Calculated properties

crystal, case, theory, total net spin on silver atoms [electrons], total net spin on hafnium atoms [electrons], total net spin on oxygen atoms [electrons]
monoclinic hafnium oxide, "point defect Ag_Hf, charge -2, spin 1/2, about C1 symmetry", HSE06 hybrid DFT, 0.53, 0.01, 0.46